Computed values

crystal  system  functional  minimum B–C bond length [Å]  maximum bond distance r_max(B–C) [Å]  B–O(surf) bond length [Å]  height relative to the topmost heavy atom of the surface before adsorption [Å]
Ru(0001), with a quarter layer of O in hcp hollows (2×2)  B atom (bonded to 3 C, and to O of the surface) of intact adsorbed BMe3, coverage 0.99 per nm²  r²SCAN+rVV10  1.61  1.64  1.64  1.6